Calculated properties

| Formula | Case | Functional | Remark | Thermochemical threshold energy at 0 K [eV] |
|---|---|---|---|---|
| gas-phase dissociative electron attachment e⁻ + IrCp(CO) → Ir(CO)⁻ + Cp | - | PBE0-D3(BJ)//ωB97X-D3(BJ) | not checked against measurements; a ground state's spin is unsure | 2.02 |
| the gas-phase ion-pair formation e⁻ + SnFI3 → SnFI2⁺ + I⁻ + e⁻ | - | PBE0-D3(BJ)//ωB97X-D3(BJ) | not checked against measurements | 7.56 |
| gas-phase ion-pair formation e⁻ + Ta(NtBu)(NEtMe) → Ta(NtBu)⁻ + NEtMe⁺ (rearranged) + e⁻ | - | B2GP-PLYP-D3(BJ)//ωB97X-D3(BJ) | not checked against measurements; spin-contaminated | 8.81 |
| electron-impact ion-pair formation from gas-phase CoOI2 giving rearranged CoOI⁺ and I⁻ | - | PBE0-D3(BJ)//ωB97X-D3(BJ) | not checked against measurements; a ground state's spin is unsure; an electronic state is unsure | 7.25 |
| the gas-phase ion-pair formation e⁻ + HfCl2(NH2) → HfCl2⁺ + NH2⁻ + e⁻ | - | PBE0-D3(BJ)//ωB97X-D3(BJ) | not checked against measurements | 11.43 |
| gas-phase ion-pair formation e⁻ + Al(OiPr)3 → Al(OiPr)2⁻ + OiPr⁺ (rearranged) + e⁻ | - | PBE0-D3(BJ)//ωB97X-D3(BJ) | not checked against measurements | 8.92 |
| the gas-phase ion-pair formation e⁻ + IrCp(CO)(NCMe) → IrCp(NCMe)⁻ + CO⁺ + e⁻ | NCMe: acetonitrile | B2GP-PLYP-D3(BJ)//ωB97X-D3(BJ) | not checked against measurements; spin-contaminated | 16.36 |
| the gas-phase dissociative electron attachment e⁻ + WO2H2 → W(O)H2⁻ + O | - | B2GP-PLYP-D3(BJ)//ωB97X-D3(BJ) | not checked against measurements; a ground state's spin is unsure | 6.41 |
| electron-impact ion-pair formation of Ni⁺ and I⁻ from gas-phase NiI | - | r²SCAN-D4//ωB97X-D3(BJ) | not checked against measurements | 8.09 |
| dissociative (e,2e) reaction of gas-phase PtOBr leading to neutral PtBr and the O⁺ ion | - | PBE0-D3(BJ)//ωB97X-D3(BJ) | not checked against measurements; a ground state's spin is unsure | 17.71 |
| dissociative attachment process e + PtBr4 → Br + PtBr3⁻ in the gas phase | - | PBE0-D3(BJ)//ωB97X-D3(BJ) | not checked against measurements; a ground state's spin is unsure | -2.23 |
| the gas-phase dissociative ionization e⁻ + EtOH → C2H5⁺ + OH + 2 e⁻ | parent molecule: ethanol | B2GP-PLYP-D3(BJ)//ωB97X-D3(BJ) | this method's mean absolute error is over its lab check's limit | 11.96 |
| gas-phase dissociative ionization e⁻ + HfF2(NMe2) → HfF2 + NMe2⁺ + 2 e⁻ | - | CCSD(T)//ωB97X-D3(BJ) | not checked against measurements; the spin-orbit correction may lower a closed shell slightly too much; a ground state's spin is unsure; the ion is taken intact, though it has a lower isomer | 12.76 |
| ionizing collision of an electron with a free NI molecule yielding N + I⁺ + 2e | - | r²SCAN-D4//ωB97X-D3(BJ) | not checked against measurements | 12.27 |
| the gas-phase dissociative ionization e⁻ + HfCp2F → HfCp2 + F⁺ + 2 e⁻ | - | ωB97M-V//ωB97X-D3(BJ) | not checked against measurements; a ground state's spin is unsure | 24.32 |
| electron-impact fragmentation of GeCl3(NSi2H6) gas into the cation GeCl2(NSi2H6)⁺ and the atomic anion Cl⁻ | - | r²SCAN-D4//ωB97X-D3(BJ) | not checked against measurements | 7.86 |
| dissociative attachment process e + HfOI2 → O + HfI2⁻ in the gas phase | - | CCSD(T)//ωB97X-D3(BJ) | not checked against measurements | 5.96 |
| gas-phase dissociative ionization e⁻ + AlMe(tBu) → Al(tBu)⁺ + CH3 + 2 e⁻ | - | CCSD(T)//ωB97X-D3(BJ) | not checked against measurements | 8.97 |
| dissociative (e,2e) reaction of gas-phase CrO2Br2 leading to neutral CrO2Br and the Br⁺ ion | - | PBE0-D3(BJ)//ωB97X-D3(BJ) | not checked against measurements; the double hybrid and the other functionals disagree | 14.12 |
| gas-phase ion-pair formation e⁻ + GeH2MeCl → GeH2Cl⁻ + CH3⁺ + e⁻ | - | B2GP-PLYP-D3(BJ)//ωB97X-D3(BJ) | not checked against measurements | 10.88 |
| electron-induced heterolytic dissociation Ru(CO)2(PH3) → Ru(CO)(PH3)⁻ + CO⁺ in the gas phase | - | B2GP-PLYP-D3(BJ)//ωB97X-D3(BJ) | not checked against measurements | 15.02 |
| gas-phase dissociative electron attachment e⁻ + MoF5(NHtBu) → MoF5⁻ + NHtBu | - | ωB97M-V//ωB97X-D3(BJ) | not checked against measurements | -1.36 |
| the gas-phase dissociative ionization e⁻ + SiMe2(NH2) → SiMe2⁺ + NH2 + 2 e⁻ | - | CCSD(T)//ωB97X-D3(BJ) | not checked against measurements | 11.24 |
| gas-phase DI channel e⁻ + TaCl3(NH2) → 2e⁻ + TaCl2(NH2)⁺ + Cl | - | CCSD(T)//ωB97X-D3(BJ) | not checked against measurements | 11.31 |
| gas-phase dissociative electron attachment e⁻ + TaMeCl3 → TaCl3⁻ + CH3 | - | ωB97M-V//ωB97X-D3(BJ) | not checked against measurements; a ground state's spin is unsure | 1.52 |
| Nb⁺ + H + 2e⁻ channel of gas-phase NbH electron ionization | - | B2GP-PLYP-D3(BJ)//ωB97X-D3(BJ) | not checked against measurements; an atom's spin-orbit lowering may be too small | 9.32 |
| electron-impact fragmentation of HfBr4 gas into the cation HfBr3⁺ and the atomic anion Br⁻ | - | PBE0-D3(BJ)//ωB97X-D3(BJ) | not checked against measurements | 8.79 |
| the gas-phase dissociative electron attachment e⁻ + Nb(O)Me → NbO⁻ + CH3 | - | CCSD(T)//ωB97X-D3(BJ) | not checked against measurements; some of this molecule's thresholds have a large triples correction | 1.28 |
| the gas-phase dissociative electron attachment e⁻ + TaBr2 → TaBr⁻ + Br | - | CCSD(T)//ωB97X-D3(BJ) | not checked against measurements; includes a large, rough spin-orbit shift; a ground state's spin is unsure | 3.06 |
| gas-phase DI channel e⁻ + RhOF → 2e⁻ + RhF⁺ + O | - | ωB97M-V//ωB97X-D3(BJ) | not checked against measurements | 13.10 |
| gas-phase ion-pair formation e⁻ + SnCl4(thf) → SnCl3(thf)⁺ + Cl⁻ + e⁻ | thf: tetrahydrofuran | B2GP-PLYP-D3(BJ)//ωB97X-D3(BJ) | not checked against measurements | 6.59 |
| gas-phase dissociative electron attachment e⁻ + SnH3Ph → SnH3⁻ + Ph | - | B2GP-PLYP-D3(BJ)//ωB97X-D3(BJ) | not checked against measurements | 1.57 |